First-principles data

Nb in an interstitial position in silicon (charge 0, spin 1/2, about C3v symmetry, nucleus: Si with 4 Si at 2.32 to 2.48 Å and 1 Nb at 2.46 Å, 2.46 Å from the atom with the most spin, mean of 3 alike) was studied in PBEsol on HSE06 geometries (remark: sensitive to the k-mesh; rough, as it's sensitive to the k-mesh; the isotropic part lacks core polarization), where its isotropic ²⁹Si hyperfine coupling a equals 0.18 MHz and its axial ²⁹Si hyperfine coupling b (A∥ = a + 2b) equals -1.05 MHz.